DFT results

amorphous 3:1:2 indium-gallium-zinc oxide, O atom (bonded to 2 In and 1 Ga; 3.80 Å from the defect) at an O vacancy holding one H (charge -1; as H on metal; the missing O was bonded to 1 In and 3 Zn; nearest metals Zn at 1.7 Å, Zn at 1.9 Å, In at 2.0 Å, Zn at 2.1 Å and Zn at 3.3 Å) by HSE06 on r²SCAN geometries (remark: such values missed their lab check; a learned potential made the glass; it may ionize in a larger cell; metals trap two of the electrons, and in HSE06 such forms are almost never as stable as charge +1) => nuclear quadrupole coupling constant C_Q of ¹⁷O 4.99 MHz
amorphous 3:1:1 indium-gallium-zinc oxide, O atom (bonded to 2 In and 1 Zn; 3.23 Å from the defect) at an O vacancy holding one H (charge +1; as H on metal; the missing O was bonded to 2 In and 1 Ga; nearest metals Ga at 1.8 Å, In at 2.1 Å, In at 2.6 Å, In at 3.2 Å and In at 3.7 Å) by HSE06 on r²SCAN geometries (remark: such values missed their lab check; a learned potential made the glass; the sign means little, as η is near 1) => nuclear quadrupole coupling constant C_Q of ¹⁷O 5.43 MHz
amorphous 1:3:6 indium-gallium-zinc oxide, O atom (bonded to 1 Ga and 2 Zn; to 1 Ga and 3 Zn without the defect; 2.61 Å from the defect) at an O vacancy holding one H (charge +1; as H on metal; the missing O was bonded to 1 Ga and 3 Zn; nearest metals Zn at 1.8 Å, Zn at 1.8 Å, Zn at 2.7 Å, Zn at 2.9 Å and Ga at 2.9 Å) by r2SCAN meta-GGA (remark: such values missed their lab check; a learned potential made the glass; includes a lasting rearrangement of the glass) => nuclear quadrupole coupling constant C_Q of ¹⁷O 4.65 MHz, asymmetry parameter η of the electric field gradient tensor 0.43
amorphous In-Ga oxide (In:Ga = 1:5), O atom (bonded to 1 In and 2 Ga; 2.86 Å from the defect) at an O vacancy with one H 2.8 Å away (charge -1; as H on metal; the missing O was bonded to 3 Ga; the metals nearest to the vacant site are Ga at 1.5 Å, Ga at 1.7 Å, Ga at 2.2 Å, Ga at 3.2 Å and Ga at 3.3 Å) by HSE06 on r²SCAN geometries (remark: such values missed their lab check; a learned potential made the glass; metals trap two of the electrons, and in HSE06 such forms are almost never as stable as charge +1) => nuclear quadrupole coupling constant C_Q of ¹⁷O 5.51 MHz
In-Zn-O in the amorphous phase (In:Zn at. ratio 5:1), O atom (bonded to 4 In at 2.13 to 2.32 Å), quenched structure 5, no defects by LAK on r²SCAN geometries (remark: such values missed their lab check; a learned potential made the glass) => nuclear quadrupole coupling constant C_Q of ¹⁷O -3.23 MHz
Ga-Zn-O in the amorphous phase (Ga:Zn at. ratio 1:2), O atom (bonded to 1 Ga and 2 Zn at 1.81 to 1.96 Å), quenched structure 3, no defects by LAK on r²SCAN geometries (remark: such values missed their lab check; a learned potential made the glass) => nuclear quadrupole coupling constant C_Q of ¹⁷O 4.00 MHz
Ga-Zn-O in the amorphous phase (Ga:Zn at. ratio 5:1), O atom (bonded to 3 Ga at 1.84 to 1.98 Å), quenched structure 5, no defects by r²SCAN with semicore states (remark: such values missed their lab check; a learned potential made the glass; the sign means little, as η is near 1) => nuclear quadrupole coupling constant C_Q of ¹⁷O 4.50 MHz
Ga-Zn-O in the amorphous phase (Ga:Zn at. ratio 1:1), O atom (bonded to 1 Ga and 2 Zn; 3.42 Å from the defect) at an O vacancy holding one H (charge +1; as H on metal; the missing O was bonded to 1 Ga and 3 Zn; nearest metals Ga at 1.9 Å, Zn at 2.1 Å, Zn at 2.7 Å, Ga at 2.8 Å and Zn at 3.1 Å) by LAK on r²SCAN geometries (remark: such values missed their lab check; a learned potential made the glass) => nuclear quadrupole coupling constant C_Q of ¹⁷O 4.47 MHz
In-Ga-O in the amorphous phase (In:Ga at. ratio 3:1), O atom (bonded to 2 In and 1 Ga; 2.39 Å from the defect) at interstitial H (charge -1; as H on metal; nearest metals In at 1.8 Å, Ga at 2.1 Å, In at 2.7 Å, In at 2.9 Å and In at 3.3 Å) by HSE06 on r²SCAN geometries (remark: such values missed their lab check; a learned potential made the glass; usually not the lowest form at this charge) => nuclear quadrupole coupling constant C_Q of ¹⁷O 3.92 MHz
In-Zn-O in the amorphous phase (In:Zn at. ratio 1:5), O atom (neighbours Zn at 1.98 Å (which has 4 O), Zn at 2.05 Å (4 O), Zn at 2.05 Å (4 O), In at 2.22 Å (5 O); 2.46 Å from the defect) at an O vacancy (charge +2; the missing O was bonded to 1 In and 3 Zn; nearest metals Zn at 2.2 Å, In at 2.3 Å, Zn at 2.3 Å, Zn at 2.5 Å and Zn at 3.3 Å) by r2SCAN meta-GGA (remark: such values missed their lab check; a learned potential made the glass) => nuclear quadrupole coupling constant C_Q of ¹⁷O -1.28 MHz, asymmetry parameter η of the electric field gradient tensor 0.68
amorphous 2:1:2 indium-gallium-zinc oxide, O atom (bonded to 1 In, 1 Ga and 2 Zn; 3.75 Å from the defect) at an O vacancy (charge 0; the missing O was bonded to 2 In and 1 Zn; nearest metals In at 1.7 Å, In at 1.9 Å, Zn at 2.0 Å, Zn at 2.9 Å and Ga at 3.6 Å) by HSE06 on r²SCAN geometries (remark: such values missed their lab check; a learned potential made the glass) => nuclear quadrupole coupling constant C_Q of ¹⁷O -1.42 MHz
amorphous InGaZnO4 (cooled at 3 K/ps), O atom (bonded to 1 In and 2 Ga; to 2 In and 1 Ga without the defect; 2.87 Å from the defect) at an O vacancy holding two H (charge +2; as one H on metal and a hydroxyl; the missing O was bonded to 2 In and 2 Zn; nearest metals In at 2.1 Å, In at 2.1 Å, Zn at 2.2 Å, Zn at 2.5 Å and Ga at 3.4 Å) by r2SCAN meta-GGA (remark: such values missed their lab check; a learned potential made the glass) => nuclear quadrupole coupling constant C_Q of ¹⁷O 4.68 MHz, asymmetry parameter η of the electric field gradient tensor 0.73
amorphous In-Ga-Zn oxide (In:Ga:Zn = 1:4:1), O atom (bonded to 1 In, 1 Ga and 1 Zn at 1.84 to 2.08 Å), defect-free, quenched sample 6 by r²SCAN with semicore states (remark: such values missed their lab check; a learned potential made the glass) => nuclear quadrupole coupling constant C_Q of ¹⁷O 4.64 MHz
amorphous 3:2:1 indium-gallium-zinc oxide, O atom (bonded to 3 In; 2.74 Å from the defect) at an O vacancy holding two H (charge 0; as two H on metals; the missing O was bonded to 2 In and 2 Ga; nearest metals Ga at 1.6 Å, Ga at 1.9 Å, In at 2.9 Å, In at 3.4 Å and In at 3.5 Å) by r2SCAN meta-GGA (remark: such values missed their lab check; a learned potential made the glass; includes a lasting rearrangement of the glass) => nuclear quadrupole coupling constant C_Q of ¹⁷O 6.20 MHz, asymmetry parameter η of the electric field gradient tensor 0.15
Ga-Zn-O in the amorphous phase (Ga:Zn at. ratio 2:1), O atom (bonded to 2 Ga and 1 Zn; 3.21 Å from the defect) at an O vacancy (charge 0; the missing O was bonded to 2 Ga and 1 Zn; nearest metals Ga at 1.4 Å, Ga at 1.7 Å, Zn at 2.3 Å, Ga at 3.1 Å and Ga at 3.1 Å) by LAK on r²SCAN geometries (remark: such values missed their lab check; a learned potential made the glass) => nuclear quadrupole coupling constant C_Q of ¹⁷O 4.61 MHz
In₂O₃ in the amorphous phase, O atom (bonded to 3 In at 2.05 to 2.09 Å), quenched structure 6, no defects by r²SCAN with semicore states (remark: such values missed their lab check; a learned potential made the glass) => nuclear quadrupole coupling constant C_Q of ¹⁷O 4.57 MHz